{"compound": "Ga3Rh(110)", "space_group": "Cmcm, no. 63", "method": "RPBE", "barrier to splitting gaseous H2 in RPBE [eV]": 0.61, "transition-state energy for splitting H2 in RPBE [eV]": 0.55, "energy of H2's fragments side by side in RPBE [eV]": 0.35}
{"compound": "AuPdZr(001)", "space_group": "Cmcm, no. 63", "method": "RPBE", "barrier to splitting gaseous H2 in RPBE [eV]": 0.42, "barrier to splitting adsorbed H2 in RPBE [eV]": 0.50, "transition-state energy for splitting H2 in RPBE [eV]": 0.42, "adsorption energy of whole H2 in RPBE [eV]": -0.09, "energy of H2's fragments side by side in RPBE [eV]": -0.17}
{"compound": "ordered Cu3Ga0.5Al0.5(111)", "space_group": "Fm-3m, no. 225", "method": "RPBE", "remark": "on the Cu3Al side of (111), nearest to Cu", "barrier to splitting gaseous H2 in RPBE [eV]": 0.89, "transition-state energy for splitting H2 in RPBE [eV]": 0.89}
{"compound": "CoMgSi(001)", "space_group": "P4/nmm, no. 129", "method": "RPBE", "remark": "on (001), nearest to Mg and Si", "barrier to splitting gaseous H2 in RPBE [eV]": 0.69, "transition-state energy for splitting H2 in RPBE [eV]": 0.69, "energy of H2's fragments side by side in RPBE [eV]": 0.19}
{"compound": "RuLaSi(001)", "space_group": "P4/nmm, no. 129", "method": "RPBE", "barrier to splitting gaseous H2 in RPBE [eV]": 0.25, "transition-state energy for splitting H2 in RPBE [eV]": 0.25, "energy of H2's fragments side by side in RPBE [eV]": -0.21}
{"compound": "AlRu2La2(100)", "space_group": "P21/c, no. 14", "method": "RPBE", "remark": "on (100), nearest to Ru", "barrier to splitting gaseous H2 in RPBE [eV]": 0.35, "transition-state energy for splitting H2 in RPBE [eV]": 0.35, "energy of H2's fragments side by side in RPBE [eV]": -0.60}
{"compound": "In5Zr4N3(0001)", "space_group": "P-3m1, no. 164", "method": "RPBE", "barrier to splitting gaseous H2 in RPBE [eV]": 1.86, "transition-state energy for splitting H2 in RPBE [eV]": 1.86, "energy of H2's fragments side by side in RPBE [eV]": 1.75}
{"compound": "Gd3AlN", "space_group": "Pm-3m", "system": "(100) surface", "method": "RPBE", "barrier to splitting gaseous H2 in RPBE [eV]": 0.28, "energy of H2's fragments side by side in RPBE [eV]": -0.73, "transition-state energy for splitting H2 in RPBE [eV]": 0.28}
{"compound": "RhIrP", "space_group": "F-43m", "system": "(111) surface", "method": "RPBE", "barrier to splitting gaseous H2 in RPBE [eV]": 0.11, "transition-state energy for splitting H2 in RPBE [eV]": 0.11, "energy of H2's fragments side by side in RPBE [eV]": -0.20}
{"compound": "AlZr3N(130)", "space_group": "Cmcm, no. 63", "method": "RPBE", "barrier to splitting gaseous H2 in RPBE [eV]": 0.00, "barrier to splitting adsorbed H2 in RPBE [eV]": 0.12, "transition-state energy for splitting H2 in RPBE [eV]": -0.10, "adsorption energy of whole H2 in RPBE [eV]": -0.22, "energy of H2's fragments side by side in RPBE [eV]": -1.38}